Calculated properties

Compound  System  Functional  Remark  net growth per cycle (GPC) of Ir at 400 °C [atoms/nm²]
three-step thermal ALD of Ir on Ir(211) ([Ir(chd)(EtCp)] → O3 → H2)  doses: 10 Pa for 2 s then 100 Pa for 10 s then 100 Pa for 10 s, with 5 s purges, chd: 1,3-cyclohexadiene  a mean-field microkinetic model on rev-vdW-DF2 (worse than guessing on published processes)  this model missed its lab check; every site acts as a step edge in the model; the precursor already loosens a ligand as it lands; the model has no sink for the precursor's carbon, so any that stays limits growth; etching; that may be false, as this functional puts deposition too far uphill; the outcome rests on a by-product's vapour pressure, which is very unsure; etching may be this functional's error  -2.8